First-principles data

formula & symmetry & case & method & remark & energy of formation [eV] \\
\hline
TiGeO4 & Cm & neutral O vacancy (site 1 of 8), 36-atom cell, from the pure elements & HSE06 & - & 4.2 \\
Ca3YAl8 & P3m1 & neutral Ca vacancy (next to 12 Al, 3 Ca and 1 Y), 36-atom cell, from the pure elements & MACE-MPA-0 (machine-learned potential) & - & 1.8 \\
tetragonal BaIrRhSi$_2$ & I$\bar{4}$m2, No. 119 & neutral point defect $\mathrm{Ir_{Si}}$, 25-atom cell, μ$_i$ = μ$_i$(pure element) & r2SCAN & - & 2.6 \\
trigonal Ba$_3$Ti$_2$MnO$_9$ & P$\bar{3}$m1, No. 164 & neutral point defect $\mathrm{V_{Ti}}$, 30-atom cell, μ$_i$ = μ$_i$(pure element) & r2SCAN & - & 13.8 \\
rhombohedral Ca$_2$PdAl$_3$ & R$\bar{3}$m, No. 166 & neutral point defect $\mathrm{Al_{Ca}}$, 24-atom cell, μ$_i$ = μ$_i$(pure element) & optB88-vdW & doubtful: it includes the strain energy of another functional's geometry & 1.4 \\
monoclinic In$_7$GaP$_6$As$_2$ & Pm, No. 6 & neutral point defect $\mathrm{As_{P}}$ (site 1 of 6), 32-atom cell, μ$_i$ = μ$_i$(pure element) & MACE-MPA-0 (machine-learned potential) & - & 0.0 \\
cubic PtSbAs & P2$_1$3, No. 198 & neutral point defect $\mathrm{As_{Pt}}$, 48-atom cell, μ$_i$ = μ$_i$(pure element) & PBEsol & - & 2.6 \\
CaMg3Zn8 & Cm & neutral Zn vacancy (site 3 of 4), 36-atom cell, from the pure elements & SevenNet-l3i5 (machine-learned potential) & - & 0.6 \\
GaAlP2 & P3m1 & neutral Al-on-Ga antisite (site 3 of 4), 48-atom cell, from the pure elements & PBEsol & - & -0.3 \\
rhombohedral NaIrS$_2$ & R$\bar{3}$m, No. 166 & neutral point defect $\mathrm{V_{Na}}$, 28-atom cell, μ$_i$ = μ$_i$(pure element) & HSE06 & doubtful: it includes the strain energy of another functional's geometry & 2.4 \\
Mg2La3Ga9 & C2/m & neutral La-on-Ga antisite (12-fold site), 28-atom cell, from the pure elements & r2SCAN & - & 1.1 \\
monoclinic Sn$_7$Ge$_2$Si$_7$ & P2, No. 3 & neutral point defect $\mathrm{V_{Sn}}$ (site 1 of 5), 32-atom cell, μ$_i$ = μ$_i$(pure element) & rev-vdW-DF2 & doubtful: it includes the strain energy of another functional's geometry & 1.5 \\
hexagonal Hf$_4$ZnN$_2$S & P$\bar{6}$m2, No. 187 & neutral point defect $\mathrm{N_{i}}$, 32-atom cell, μ$_i$ = μ$_i$(pure element) & PET-OMAD-S (machine-learned potential) & - & -1.0 \\
Ti2TaRh3 & P4/mmm & neutral Ta-on-Rh antisite (next to 4 Rh, 4 Ta and 4 Ti), 24-atom cell, from the pure elements & vdW-DF3-opt2 & doubtful: it includes the strain energy of another functional's geometry & 1.8 \\
MgCd4S3Se2 & P1 & neutral Se vacancy (site 2 of 2), 30-atom cell, from the pure elements & HSE06 & doubtful: it includes the strain energy of another functional's geometry & 2.6 \\
La5Sn2O12 & C2/m & neutral O vacancy (site 3 of 4), 38-atom cell, from the pure elements & PBEsol & - & 0.0 \\